Calculations on an O atom (bonded to 1 In, 1 Ga and 1 Zn; to 1 In, 1 Ga and 2 Zn without the defect; 2.45 Å from the defect) at an O vacancy holding two H (charge +2; as one H on metal and a hydroxyl; the missing O was bonded to 1 In, 1 Ga and 1 Zn; nearest metals In at 2.0 Å, Ga at 2.0 Å, Zn at 2.5 Å, Zn at 2.9 Å and Ga at 2.9 Å) in amorphous InGaZnO4 (cooled at 3 K/ps) with r2SCAN (remark: such values missed their lab check; a learned potential made the glass) yield a C_Q(¹⁷O) of -4.46 MHz and an EFG tensor asymmetry of 0.76.